{"formula": "AgAl5", "sg": "P-3m1", "xc": "r²SCAN+SOC", "volume per atom [Å3/atom]": 16}
{"formula": "RbKAgAs", "sg": "P21/m", "xc": "DFT (PBEsol)", "volume per atom [Å3/atom]": 30}